[HSE] CuPt-ordered Ga2AsP (R3m): magnetic moment = 0.00 μB/atom
[DFT-LDA] platinum germanide Pt3Ge2 (#62): magnetic moment = 0.00 μB/atom
[r2SCAN+U] lithium copper molybdenum oxide Li3CuMo2O8 (#146): magnetic moment = 0.00 μB/atom
[r²SCAN] magnesium tungsten nitride MgWN2 (#160): magnetic moment = 0.00 μB/atom
[r2SCAN+rVV10] lanthanum tin telluride La6SnTe7 (#2): magnetic moment = 0.00 μB/atom
[r2SCAN+D4] lutetium yttrium carbide Lu2YC (#166) (remark: the magnetic order is undecided): magnetic moment = 0.19 μB/atom
[r2SCAN+rVV10] (AsH3)(As4S4) (P1): magnetic moment = 0.00 μB/atom
[r²SCAN] SrTiTeO6 (#149): magnetic moment = 0.00 μB/atom
[r2SCAN+rVV10] La4Pt2ThTe8 (I-4): magnetic moment = 0.00 μB/atom
[r²SCAN] scandium platinum telluride Sc5Pt26Te10 (#10): magnetic moment = 0.00 μB/atom
[revTPSS] B2 ScPt: magnetic moment = 0.00 μB/atom
[r2SCAN+rVV10] potassium tin oxide K2Sn2O3 (#59): magnetic moment = 0.00 μB/atom
[r²SCAN] Fe-Pt-Cd compound FePt4Cd (#123) (remark: the magnetic order is undecided): magnetic moment = 0.68 μB/atom
[r²SCAN] NaLiMgZn2Sn2S8 (#81): magnetic moment = 0.00 μB/atom
[r2SCAN+rVV10] GaSb2S4Cl (P21/m): magnetic moment = 0.00 μB/atom
[r²SCAN] Sc4Hf4Hg3PbB12 (#156): magnetic moment = 0.00 μB/atom
[r²SCAN] Sm2Ge2O7 (Fd-3m) (remark: 4f moments left out): magnetic moment = 0.00 μB/atom
[r²SCAN] Tl2HgSiS4 (#121): magnetic moment = 0.00 μB/atom
[r²SCAN] cesium cadmium aluminum phosphide CsCdAl2P3 (#40): magnetic moment = 0.00 μB/atom
[r²SCAN] gallium rhenium oxide GaReO5 (#19): magnetic moment = 0.00 μB/atom
[r²SCAN] cubic SrSnO3 (#221): magnetic moment = 0.00 μB/atom
[r²SCAN] Sm-Hf-Rh compound SmHf2Rh3 (#123) (remark: 4f moments left out): magnetic moment = 0.00 μB/atom
[r²SCAN] AgCuHgSiSe4 (#82): magnetic moment = 0.00 μB/atom
[r²SCAN] nickel palladium aluminum silicide NiPd3AlSi3 (#146): magnetic moment = 0.00 μB/atom